{"formula": "gas-phase reaction Mo(NMe2)4 + SiH4 → MoH(NMe2)3 + SiH3(NMe2)", "xc": "CCSD(T)//PBE0-D3(BJ)", "remark": "not checked against measurements; a ground state's spin is unsure", "reaction enthalpy ΔH_r at T = 298 K [kJ mol⁻¹]": 50.1}